{"formula": "BaCa₂SrTe₄", "sg": "P2/m", "xc": "r2SCAN+rVV10", "largest phonon frequency in the Brillouin zone [1/cm]": 213, "frequency of the uppermost LO branch as q → 0 [1/cm]": 213, "⟨ω_ph⟩ [1/cm]": 107, "Debye temperature from the mean phonon frequency [K]": 205, "maximum phonon gap width Δω_max [1/cm]": 0, "zero-point vibrational energy (ZPVE) [meV atom⁻¹]": 19.8}
{"formula": "C₄LaN₈RbSi", "sg": "I4̄", "xc": "DFT-r2SCAN", "largest phonon frequency in the Brillouin zone [1/cm]": 2277, "frequency of the uppermost LO branch as q → 0 [1/cm]": 2256, "⟨ω_ph⟩ [1/cm]": 587, "Debye temperature from the mean phonon frequency [K]": 1126, "maximum phonon gap width Δω_max [1/cm]": 797, "zero-point vibrational energy (ZPVE) [meV atom⁻¹]": 109.2}
{"formula": "Mg₂O₃Zn", "sg": "Cc", "xc": "DFT-r2SCAN", "largest phonon frequency in the Brillouin zone [1/cm]": 680, "frequency of the uppermost LO branch as q → 0 [1/cm]": 680, "⟨ω_ph⟩ [1/cm]": 378, "Debye temperature from the mean phonon frequency [K]": 725, "maximum phonon gap width Δω_max [1/cm]": 0, "zero-point vibrational energy (ZPVE) [meV atom⁻¹]": 70.3}
{"formula": "CuSbTe₂", "sg": "Pnma", "xc": "r2SCAN+rVV10", "largest phonon frequency in the Brillouin zone [1/cm]": 183, "⟨ω_ph⟩ [1/cm]": 110, "Debye temperature from the mean phonon frequency [K]": 210, "maximum phonon gap width Δω_max [1/cm]": 0, "zero-point vibrational energy (ZPVE) [meV atom⁻¹]": 20.4, "mass-specific isochoric heat capacity at 298 K [J g⁻¹ K⁻¹]": 0.220, "measured": "CuSbTe2 (phase not stated): Debye temperature 175 K"}